Compound, Space group, Case, Theory, Result
monoclinic CdSnO₄H₂, C2/m, -, r²SCAN, shear modulus of elasticity 32 GPa; E 86 GPa
Tl2ReO6, P42/mnm, -, r²SCAN, volume 13.4 Å³/atom
monoclinic ZnBeGe₂As₄, Pc, -, r²SCAN, calculated density 5.09 g/cm³; decomposition energy (negative if stable) 19 meV/atom; cohesion energy 3.27 eV/atom
tetragonal InCd₈Hg₄Mg₃S₁₆, P4̄m2, -, HSEsol, volume 24.5 Å³/atom
orthorhombic PaSr₂N₃, Fddd, -, HSE06, calculated minimum direct energy gap 2.35 eV; calculated SOC-corrected band gap 2.18 eV
GaAl3O6, Cm, interstitial F, "the study of a defect (r²SCAN, against HSE06's band edges, with one trapped carrier's self-interaction removed)", "E_form (mid-gap Fermi level, growth conditions favoring the defect) 2.41 eV; mid-gap formation enthalpy ΔHf of the F interstitial (Δμ_F = 0 relative to the element) -0.54 eV"
D023 TlPd₃, -, -, r²SCAN, shear modulus of elasticity 46 GPa; E 126 GPa
YAu2, I4/mmm, -, r²SCAN, shear modulus of elasticity 39 GPa; E 105 GPa